1. monoclinic HfO2, Zr atom occupying a Hf lattice site adjacent to an In atom occupying a Hf lattice site, charge +1, spin 1, about C1 symmetry, nucleus: Zr with 7 O at 2.04 to 2.22 Å, part of the defect, 2.15 Å from the atom with the most spin: DD-PBE0 on HSE06 geometries Voronoi atomic spin population ρ -0.017 electrons
2. zircon-type HfSiO4, Ti atom occupying a Hf lattice site adjacent to an Al atom occupying a Si lattice site, charge +1, spin 1, about C1 symmetry, nucleus: Si with 4 O at 1.60 to 1.65 Å, 3.47 Å from the atom with the most spin: r²SCAN on HSE06 geometries Voronoi atomic spin population ρ -0.004 electrons
3. 4H-SiC [P63mc], P on C's site next to Sc on Si's site, 4H polytype, charge +1, spin 1/2, on the quasi-cubic site of C and the quasi-cubic site of Si, about Cs symmetry, nucleus: Sc with 4 C at 2.07 to 2.37 Å and 1 P at 2.43 Å, part of the defect, 2.14 Å from the atom with the most spin: r²SCAN on HSE06 geometries Voronoi atomic spin population ρ 0.093 electrons
4. BN [F-43m], Cu on B's site, charge -1, spin 1/2, about Cs symmetry, nucleus: Cu with 4 N at 1.81 to 1.82 Å, part of the defect and with the most spin: PBEsol on HSE06 geometries Voronoi atomic spin population ρ 0.441 electrons
5. ZrHfO4 [Pc], Ti atom occupying a Hf lattice site adjacent to a La atom occupying a Zr lattice site, polar orthorhombic phase, Hf and Zr in alternate (001) planes, charge -2, spin 1/2, about C1 symmetry, nucleus: Ti with 7 O at 1.92 to 2.48 Å, part of the defect and with the most spin: HSE Voronoi atomic spin population ρ 0.901 electrons, s-projected spin magnetization within the atom's PAW sphere 0.005 electrons, l = 1 component of the spin population in the atom's PAW sphere 0.006 electrons, d-projected spin magnetization within the atom's PAW sphere 0.866 electrons
6. diamond cubic Si, substitutional Sb adjacent to substitutional Au, charge +1, spin 1/2, about Cs symmetry, nucleus: Si with 4 Si at 2.35 to 2.37 Å, 7.81 Å from the atom with the most spin, mean of 2 alike: DD-PBE0 on HSE06 geometries (remark: the ground state is unsure) Voronoi atomic spin population ρ 0.017 electrons
7. zinc-blende GaP, Si atom occupying a Ga lattice site adjacent to an O atom occupying a P lattice site, charge +1, spin 1/2, about Cs symmetry, nucleus: P with 4 Ga at 2.33 to 2.37 Å, 2.33 Å from the atom with the most spin, mean of 2 alike: HSE (remark: this charge is never the stable one) Voronoi atomic spin population ρ 0.038 electrons, s-projected spin magnetization within the atom's PAW sphere 0.003 electrons, l = 1 component of the spin population in the atom's PAW sphere 0.013 electrons, d-projected spin magnetization within the atom's PAW sphere 0.003 electrons
8. hexagonal La2O3 [P-3m1], Ge atom occupying a La lattice site, charge 0, spin 1/2, about C3v symmetry, nucleus: La with 7 O at 2.36 to 2.76 Å, 3.91 Å from the atom with the most spin, mean of 6 alike: PBEsol on HSE06 geometries (remark: this charge is never the stable one) Voronoi atomic spin population ρ 0.007 electrons